Compound	Symmetry	Method	V/N [Å3/atom]
ordered Hg₀.₅Zn₀.₅Se	P3m1, #156	PET-OMat-S (machine-learned potential)	27